Simulation summary

CoSi (P2$_{1}$3, No. 198), H bound to the Si vacancy, H coordinated by 3 Co; r2SCAN; shortest hydrogen-cobalt distance: 1.70 angstrom; d(H–V_Si) with the vacancy at the nearest ideal Si site: 1.05 angstrom